Calculations on SrPbCuO3 [No. 44] (pressure: 10 GPa) with LDA yield an average DOS within approximately ±0.2 eV of the Fermi level of 0.124 states/eV per atom.

With PBEsol, we obtain for Co3O4 [Fd-3m] (at 1.5 GPa) a total magnetic moment per atom of 0.00 Bohr magnetons per atom.

Calculations on Hf4CSb4 [I4/mmm] with PBEsol yield an average DOS within approximately ±0.2 eV of the Fermi level of 0.873 states/eV per atom.

With SevenNet-0 (machine-learned potential), we obtain for Ba3SrBi2O9 [No. 164] a mean atomic volume of 17.5 Å^3/atom.

With PBEsol, we obtain for BaMnPbBi [No. 44] (uniaxial strain ∥ [001]: +3.6%, transverse dimensions constant) an average DOS within approximately ±0.2 eV of the Fermi level of 0.598 states/eV per atom and a largest single-site spin moment (m_max) of 3.995 Bohr magnetons.

Calculations on ordered Sn0.5Si0.5O2 [No. 65] (-0.75% (001) biaxial strain) with PBEsol+D3(BJ) yield an elastic strain energy of 1.425 meV per atom and an average in-plane stress (tensile positive) of -3.121 GPa.

With r2SCAN, we obtain for OsSb2 [Pnnm] (+2% uniaxial strain along [100]) (remark: without LO-TO splitting) a top zone-centre optical mode of 230 1/cm.

With LDA, we obtain for La2FeAlO6 [Fm-3m] a mean atomic volume of 10.5 Å^3/atom.